Simulation summary

When RbPrS2 (space group R-3m, rhombohedral) is calculated with r2SCAN+rVV10, the shear modulus is 26.6 GPa, the E-modulus is 66.5 GPa, the lateral contraction ratio ν is 0.25, the density is 4.08 g/cm3, the bulk modulus is 43.8 GPa and the universal anisotropy index (5G_V/GR + KV/KR − 6) is 0.60.
We ran r2SCAN+rVV10 on Sn6TeSe2S3 (space group C2/m, monoclinic) and found that its shear modulus is 20.5 GPa, its E-modulus is 52.3 GPa, its lateral contraction ratio ν is 0.28, its density is 5.66 g/cm3, its bulk modulus is 37.8 GPa and its universal anisotropy index (5G_V/GR + KV/KR − 6) is 2.4.